First-principles data

r2SCAN meta-GGA gives manganese at a coherent Σ3 (111)[1$\bar{1}$0] twin boundary in face-centered cubic iridium (replacing Ir, 1.3 solute atoms per nm²) a d$_{min}$(Mn-Ir) of 2.71 angstrom, a net Bader charge of the Mn solute atom of 1.00 e, a GB expansion along the plane normal, referenced to the clean GB of -0.01 angstrom and a magnetic moment of the Mn solute of 3.47 Bohr magnetons.